First-principles data

NaRhSnBr6 (R3) by vdW-DF-cx -> total magnetic moment per atom 0.00 μB/atom
Li2Th2Co15 (R-3m) by r²SCAN -> total magnetic moment per atom 1.23 μB/atom
trigonal FeCoCsO₄ (No. 159) by r2SCAN+U -> total magnetic moment per atom 0.00 μB/atom
tetragonal Au₆K₇ (No. 139) by GGA-PBE -> total magnetic moment per atom 0.00 μB/atom
tetragonal In₂ZrSc (No. 123) by r²SCAN -> total magnetic moment per atom 0.14 μB/atom
tetragonal Co₂O₅P (No. 91) by r2SCAN+U -> total magnetic moment per atom 0.00 μB/atom
CePd4Sb12 (Im-3) by r²SCAN -> total magnetic moment per atom 0.09 μB/atom
tetragonal VAlO₄ (No. 109) by r²SCAN -> total magnetic moment per atom 0.00 μB/atom